Computed values

| compound | space group | system | functional | result |
|---|---|---|---|---|
| NiAlH6 | R-3 | - | DFT (PBEsol) | wavenumber of the lowest-lying optical phonon at the Brillouin zone centre (negative if imaginary) 79.69 1/cm |
| AlIn3PAs3 | R3m, rhombohedral | -3% uniaxial strain along [1-100] | hybrid DFT (HSE06) | average transverse strain 0.816 % |
| Zn2Cd2SeTe3 | R3m, rhombohedral | - | DFT (PBEsol) | C33 85.55 GPa; C44 15.24 GPa; VRH Poisson's ratio 0.332; longitudinal sound speed in the polycrystalline material 3.479 km/s; transverse wave speed cT in a polycrystalline solid 1.743 km/s; ΘD (elastic) 188.4 K |
| NiPtMo2 | Pmm2, orthorhombic | - | BEEF-vdW | heat of formation -0.14 eV/atom |